Simulation summary

At the HSE06 hybrid DFT level, SrNi2Mg3 in No. 191 shows an elastic constant C33 of 93.73 GPa, an elastic constant C44 of 33.75 GPa, a Poisson's ratio (Hill) of 0.266, a polycrystalline longitudinal elastic wave velocity vl of 4.841 km s⁻¹, a transverse sound velocity vt of the polycrystalline aggregate of 2.733 km s⁻¹ and a Debye temperature ΘD from the average sound velocity of 329.3 K.

At the HSEsol+SOC level, IrRh2Pt (1 1 0) in No. 123 (t_film = 5.7 Å) shows a mean density of states in a window of roughly ±0.2 eV centred on EF of 0.930 states/eV per atom.

At the DD-RSH-CAM level, Co substituting for Nb in fergusonite YNbO4 in C2/c (1 in 4) shows a calculated ε(lowest unoccupied) − ε(highest occupied) of 1.161 eV, a total spin moment per cell of 4 μ_B and a maximum spin magnetic moment on a single atom of 3.463 μ_B.

According to HSE06+D3(BJ), a 2D slab of BiIn3Sb2Te9 in No. 8 (1-layer slab) (remark: doubtful) has an ionisation energy of 5.4 eV.

At the PET-MAD-S 1.6 (machine-learned potential) level, TaWMo4Al2 in No. 166 shows an elastic constant C44 of 66.98 GPa, a Poisson's ratio (Hill) of 0.331, a polycrystalline longitudinal elastic wave velocity vl of 5.363 km s⁻¹, a transverse sound velocity vt of the polycrystalline aggregate of 2.694 km s⁻¹ and a Debye temperature ΘD from the average sound velocity of 359.2 K.

At the r2SCAN meta-GGA level, platinum at the tin position (Pt_Sn) in Cu2HgSnS4 in No. 121 (substitution level 1/5) shows a ΔE_sub of 1.6 eV.

According to r²SCAN+SOC, V3Ru4Zn in R-3m has a mean density of states in a window of roughly ±0.2 eV centred on EF of 0.657 states/eV per atom.

According to r2SCAN meta-GGA, the (100) surface of CsAc2F7 in Cmmm (7.8 Å film) has an E_surf of 0.4 J/m².